Calculated properties

amorphous mixed oxide of indium, gallium and zinc in the atomic proportions 1:3:6, O atom (neighbours Zn at 1.91 Å (which has 3 O), Zn at 1.96 Å (5 O), In at 2.08 Å (4 O); 2.77 Å from the defect) at an O vacancy (charge 0; the missing O was bonded to 1 In, 1 Ga and 2 Zn; nearest metals Ga at 1.7 Å, Zn at 1.7 Å, Zn at 1.9 Å, In at 2.8 Å and Ga at 3.5 Å) by HSE06 on r2SCAN geometries (remark: such values missed their lab check; a learned potential made the glass) → quadrupole coupling C_Q of ¹⁷O 5.97 MHz, field-gradient asymmetry η 0.32
β-Ga2O3 (C2/m, No. 12), V_Ga–N_O complex, charge +3, spin 1/2, on the Ga site with 4 O at a mean 1.84 Å and the O site with 3 Ga at a mean 1.91 Å, about Cs symmetry, nucleus: O with 1 N at 1.33 Å and 1 Ga at 1.98 Å, 1.33 Å from the atom with the most spin, mean of 2 alike by hybrid DFT (HSE06) → net p spin on the atom (in its PAW sphere) 0.121 electrons
gaseous FeH2(CO), name: carbonyldihydridoiron by PBE0-D3(BJ)//ωB97X-D3(BJ) (remark: not checked against measurements; a ground state's spin is unsure; not a one-electron transition, so may not be a spectrum's first strong band) → vertical electron affinity 1.21 eV
bare RuAl(110), surface Ru atom (bonded to H, 6 Al and 4 Ru; 0.1 Å above the adsorbate-free surface's top heavy atom) beside intact adsorbed SiH3(NEt2), coverage 1.00 per nm² by RPBE ΔSCF on r2SCAN+rVV10 geometries (remark: its lab check passed, but had no case like this; its calibration, in a metal, may not carry over; at best metastable, as a reacted form is lower) → core-level Ru 3d5/2 binding energy (from the Fermi level, calibrated to one measured line) 278.67 eV
bare Pt(111), one impact of a neutral 6.8 eV Xe atom, incident at 30° from the normal, on a line that passes 1.38 Å from Pt at the top and 1.12 Å from Pt at the top, slab at 0 K by r2SCAN molecular dynamics (remark: not checked against measurements; one trajectory, not a mean) → kinetic energy of the reflected Xe 3.23 eV, share of its energy that the reflected Xe keeps 47.6 %, exit angle of the reflected Xe (from the normal) 50 degrees, scattering angle of the reflected Xe (from its incident direction) 101 degrees
solution-phase Si-Si bond oxidation of Si(OH)3-SiH3 (Si cluster model, oxidizer: H2O2, solvent: water), 4 further explicit waters, etchant at 1 mol/L, multistep oxidation by B3LYP-D4/C-PCM (remark: this method missed its lab check) → Gibbs energy rise at 25 °C (between the two points that set ωB97M-V's barrier) 80.0 kJ/mol
a-In-Zn-O (In:Zn = 1:1) containing an H_i defect, 162-atom sample no. 2 by r2SCAN + transition-state theory (remark: a learned potential made the glass; the activation energy is too high, to judge by measurements) → activation energy of the defect's diffusivity (charge +1, 100 to 400 °C) 1.03 eV, log10 of the diffusivity's Arrhenius prefactor in cm²/s (charge +1, 100 to 400 °C) -2.6
alpha-quartz SiO2, S_O–S_O complex, charge +2 by DFT (r2SCAN) (remark: such values missed their lab check) → initial-state O 1s binding-energy shift from the perfect crystal (mean over 2 atoms 2.9 Å from the defect's centre, the lower in value of 2 sorts there) 1.85 eV, initial-state O 1s binding-energy shift from the perfect crystal (mean over 2 atoms 2.9 Å from the defect's centre, the higher in value of 2 sorts there) 2.21 eV, initial-state O 1s binding-energy shift from the perfect crystal (mean over 2 atoms 3.4 Å from the defect's centre) 2.25 eV, initial-state O 1s binding-energy shift from the perfect crystal (mean over 2 atoms 3.8 Å from the defect's centre, the lower in value of 2 sorts there) 2.04 eV, initial-state O 1s binding-energy shift from the perfect crystal (mean over 2 atoms 3.8 Å from the defect's centre, the higher in value of 2 sorts there) 2.10 eV
amorphous InGaZnO4 of low density (4.75 g/cm³), In atom (bonded to 5 O at 2.06 to 2.23 Å), defect-free, quenched sample 1 by HSE06 on r2SCAN geometries (remark: such values missed their lab check, which had only other elements; a learned potential made the glass) → quadrupole coupling C_Q of ¹¹⁵In 453 MHz
reaction Ru(EtCp)(dmpd)* → Ru(EtCp)* + dmpd* on Ru(0001) precovered with 0.6 (EtCp) per nm², 1.59 nm² cell, dmpd: 2,4-dimethylpentadienyl by harmonic transition-state theory on RPBE//rev-vdW-DF2 (remark: only an estimate, as no saddle converged; may be too fast, as any rise to the separated fragments isn't counted; the reactant is unbound in this method, so this means little) → log10 of the forward rate constant in s⁻¹ (200 °C) 2.2, log10 of the forward rate constant in s⁻¹ (300 °C) 4.4, log10 of the forward rate constant in s⁻¹ (400 °C) 6.0
CF3COOH precursor or reactant on an unpassivated β-Mo2N(001) surface, coverage 0.69 per nm², intact by vdW-DF2 (remark: the same calculation in r2SCAN+rVV10 missed its lab check; the surface is metastable, as it has a lower form) → adsorption energy (negative if bound) -1.89 eV
TiN (100), bare, reaction [CH3S]* + MoCl5 → Cl* + [CH3S]MoCl4* at a full inhibitor layer of methanethiol (bound by MeSH → CH3S* + ½ H2; 6.2 per nm²), less one molecule per cell,, 1.78 nm² cell by optB88-vdW//r2SCAN+rVV10 (remark: not checked against measurements; in the adsorbed product the ligand only bridges to the surface) → reaction energy (from the separated reactants to the adsorbed products) -2.08 eV
H⁺ fragment ion production via e⁻ + As2H4 → AsH2AsH + H⁺ + 2e⁻ in the gas phase, parent molecule: diarsane by ωB97M-V//ωB97X-D3(BJ) → thermochemical threshold energy at 0 K 16.48 eV
amorphous Ga-Zn oxide (Ga:Zn = 1:1), Ga atom (bonded to 4 O; 3.88 Å from the defect) at an O vacancy (charge +2; the missing O was bonded to 2 Ga and 1 Zn; nearest metals Zn at 2.7 Å, Ga at 2.7 Å, Ga at 3.1 Å, Zn at 3.7 Å and Ga at 3.8 Å) by DFT (r2SCAN) (remark: not checked against measurements; a learned potential made the glass; without the cell's charged background, about 0.2 eV higher per unit of positive charge; with the core hole its sign may differ) → initial-state Ga 1s binding-energy shift (relative to its element's mean in the defect-free film) -0.22 eV, initial-state Ga 1s binding-energy shift (relative to the same atom without the defect) 0.17 eV
gas-phase reaction TaI3 → TaI2 + I by a collision-limit estimate on r2SCAN-D4//PBE0-D3(BJ) with Lindemann falloff (remark: not checked against measurements; a ground state's spin is unsure) → log10 of an upper bound on the rate constant in s⁻¹ (300 °C, in 100 Pa of N2) -15.6
amorphous mixed oxide of indium, gallium and zinc in the atomic proportions 1:3:2, Ga atom (bonded to 4 O; to 5 O without the defect; 2.33 Å from the defect) at an O vacancy holding one H (charge +1; as H on metal; the missing O was bonded to 3 Ga and 1 Zn; nearest metals Ga at 1.8 Å, Ga at 2.2 Å, Ga at 2.3 Å, Zn at 2.3 Å and Ga at 2.9 Å) by HSE06 on r2SCAN geometries (remark: such values missed their lab check; a learned potential made the glass) → quadrupole coupling C_Q of ⁷¹Ga 11.3 MHz
amorphous phase of Zn2SiO4, reaction Zn-O + H2O → Zn-OH + H-O of one molecule with one Zn-O bond, at one 1.9 Å bond picked as typical, with the attacked Zn bonded to 4 O, and the leaving O to 1 Si and 2 Zn at angles of 113° and 119° to the bond by r2SCAN+rVV10 (remark: barely checked against measurements; a learned potential made the glass; other bonds change too; probably about 0.2 eV too low, to judge by coupled cluster on molecules; the search is unsure in glasses with a metal; includes the molecule's move from another atom, where it may react more easily; the attacked bond doesn't fully break; a higher saddle may lie on the way) → activation barrier (from the molecule's lowest state beside the bond) 1.25 eV
Cu interstitial in a-La2Hf2O7, charge 0, mean over cells' lowest sites by HSE06 on r2SCAN geometries (remark: not checked against measurements; a learned potential made the glass; charge or spin leaves the guest in some cells) → solution energy (against a free Cu atom) -0.71 eV
gaseous SbHCl2⁺, doublet, rearranged, cation of: dichlorohydridoantimony by ωB97X-D3(BJ) → Sb-H distance 3.122 Å, shortest Sb-Cl distance 2.259 Å
Pt substituting for one Si atom in the outermost atomic layer of Si-terminated IrSi(011), axes b < a < c by BEEF-vdW on rescaled rev-vdW-DF2 geometries (remark: the same calculation in rev-vdW-DF2 missed its lab check on pure metals; reference state: a whole plane shifted sideways, so it may depend on the slab's size) → segregation energy (from the like site 4.5 Å deep, negative if this site is favored) -1.23 eV
surface step CHCHCHCHCCHO* + O* → CCHCHCHCCHO* + OH* on the (211) face of iridium by rev-vdW-DF2 (remark: a much lower path may exist) → C-H distance in the transition state (breaking bond) 1.35 Å, H-O distance in the transition state (forming bond) 1.34 Å, magnitude of the transition state's imaginary frequency (rigid slab) 1532 cm-1, net Bader charge on the adsorbate in the transition state -1.24 e, zero-point correction to the forward barrier -0.18 eV
clean Cu(111), reaction Hf(NMe2)4 → Hf(NMe2)3* + NMe2* (Hf(NMe2)4 = tetrakis(dimethylamido)hafnium) at a full inhibitor layer of 1,3-dimethylimidazol-2-ylidene (bound by IMe → C5H7N2* + ½ H2; 3.4 per nm²), less one molecule per cell,, 1.48 nm² cell, gas at 10 Pa by transition-state theory on r2SCAN+rVV10 (remark: not checked against measurements; the inhibitors move aside, over an unknown barrier; with estimated vibrations) → log10 of the prefactor of the reaction from the adsorbed state in s⁻¹ (250 °C) 9.9, log10 of the rate constant of the reaction from the adsorbed state in s⁻¹ (250 °C) -15.9
substitutional chlorine impurity (Cl_O) in an amorphous oxide of In and Ga in the atomic ratio 1:1, at an O site originally bonded to Ga at 1.84 Å, Ga at 1.84 Å, In at 2.18 Å by DD-PBE0 (remark: a learned potential made the glass; not checked against measurements; one site in one model; the ion has left its site, so it's more like an interstitial near a neutral vacancy) → transition level below conduction band (+1/-1) -0.27 eV
aqueous reaction CH3COOH + Ga(OH)2(NHGa(OH)2(H2O))(H2O) → Ga(OH)2(OC(O)(CH3))(H2O) + Ga(OH)2(NH2)(H2O), undissociated molecules at 1 mol/L in pure water, no explicit solvent by PBE0-D3(BJ)/SMD//B3LYP-D4 (remark: checked against only a few measurements) → Gibbs energy of reaction at 25 °C -24.8 kJ/mol